Calculated properties

Compound, Symmetry, System, Method, Result
Cd4MgSTe4, R3m, -, PET-OMAD-S (machine-learned potential), K0 41 GPa
NaLiZnTe₂, P3m1, "+3% biaxial strain in the (0001) plane, other dimensions held", PBEsol, hole effective mass mh* harmonically averaged over directions 0.335 m₀; strain-induced change in total energy 9.846 meV per atom; ⟨σ∥⟩ (tension positive) 2.072 GPa